Relaxed structures from a DFT study of the gas-phase protolysis GeCl4 + H2O2 → GeCl3OOH + HCl

They can include metastable forms and fragments. Learned potentials proposed many of the starting structures.

A free molecule (3 Cl, 1 Ge, 1 H and 2 O atoms, singlet), relaxed in ωB97X-D3(BJ):
7
pbc="F F F"
O -1.246 -0.308 -1.275
H -1.499 0.549 -1.654
O -1.215 0.009 0.129
Ge 0.51 -0.06 0.558
Cl 1.32 -1.961 0.167
Cl 1.566 1.402 -0.543
Cl 0.564 0.369 2.618
